{"compound": "α-Ge₃N₄", "expt.": "a = 8.196, c = 5.93 Å (α), density = 5.25 g/cm³ (α)", "method": "PBEsol", "unit-cell edge length a [angstrom]": 8.230, "lattice constant c [angstrom]": 5.952, "mass per unit volume [g/cm3]": 5.212, "mean nearest-neighbour (NN) spacing [angstrom]": 1.836, "distance from nitrogen to the closest atom in its first coordination shell [angstrom]": 1.829, "longest center-to-vertex distance in the N coordination polyhedron [angstrom]": 1.852}
{"compound": "trigonal AlGa₃N₄", "space_group": "P3m1, trigonal", "system": "uniaxial ε_[11-20] = -2.25%, ε⊥ = 0", "method": "PBEsol", "harmonic average of the effective mass of holes over crystal directions [m_0]": 0.528, "E(ε) − E(0) [meV/atom]": 6.438, "σ (uniaxial, tension positive) [GPa]": -8.339}
{"compound": "Sn3Ge5", "space_group": "P3m1", "method": "GFN1-xTB (tight binding)", "average volume per atom [A^3/atom]": 27}
{"compound": "NaLaTi2O6", "space_group": "Pmm2", "system": "at 7.5 GPa", "method": "r2SCAN", "remark": "doubtful", "harmonic average of the effective mass of holes over crystal directions [m_0]": 1.180}